Computed values

At the DFT-r2SCAN level, an yttrium substitutional on aluminum neighboring the hydrogen interstitial (Y_Al–H_i) in α-Al2O3 (#167) (charge +1, atom: Al with 6 O at 1.78 to 2.19 Å, 2.1 Å from the defect) shows a Bader charge of Al (ground state) of 2.50 e and a change in the Bader charge of Al (from the perfect crystal) of -0.01 e.